HSE06 predicts that the (10-10) trigonal RuCu₂Al₆ surface [P-3m1, no. 164] (10.5 Å slab) (remark: doubtful: it includes the strain energy of another functional's geometry) has a surface energy σ of 1.59 J m⁻².

PBEsol predicts that the (11-20) rhombohedral Pt₃Cu surface [R-3m, no. 166] (6.8 Å slab) has a surface energy σ of 2.31 J m⁻².

r2SCAN gives the (11-20) rhombohedral CdInPSe surface [R3m, no. 160] (6.3 Å slab) a surface energy σ of 0.57 J m⁻².

PBEsol predicts that the (100) tetragonal GaAl₂AsSb₂ surface [I-4m2, no. 119] (4.2 Å slab) has a surface energy σ of 0.54 J m⁻².